Computed values

wurtzite-derived Zn2PN3, phosphorus-site antimony, Sb doping level: 8.33% / DFT-HSE06 / a 9.418 Å / length of lattice vector b 5.478 Å / cell parameter along the c axis 4.965 Å / average nearest-neighbor distance at the 4-coordinate dopant site 1.941 Å / ΔV/V (per-atom volumes) 1.853 %